Computed values

With GLLB-SC, we obtain for paraelectric lithium niobate in #167 a theoretical E_gap of 4.94 eV. Experiment gives LiNbO3 (R3c) a band gap of 4.0 eV (approximate value).
Calculations on MgAl2SnO6 in P-3m1 with PBE+D3(BJ) (remark: doubtful: the gap is so narrow that the bands may be crossed or inverted) yield a theoretical E_gap of 0.07 eV.